B3PW91 predicts that rhombohedral CsK2InCl6 (R3) (+2% biaxial strain in the (0001) plane) has a computed band gap of 5.40 eV.